r²SCAN predicts that Zn on a lattice site next to a F interstitial defect in elemental silicon (Si) (defect charge -1, C1 point symmetry) has a defect bond length d_F-Si from a single-k-point calculation in the 64-site supercell of 1.635 angstrom and a net μ_spin of 0 μ_B.